| Crystal | System | Theory | Remark | Proportion of sites with equilibrium charge state -1 [%] | Proportion of sites with equilibrium charge state +1 [%] |
|---|---|---|---|---|---|
| interstitial H in a non-crystalline In-Ga-Mg mixed oxide (In:Ga:Mg = 1:1:1 by moles of metal) | sample size 18 (sites that can act as electron traps), Fermi level at E$_{C}$ | HISS | a learned potential made the glass; not checked against measurements | 56 | 44 |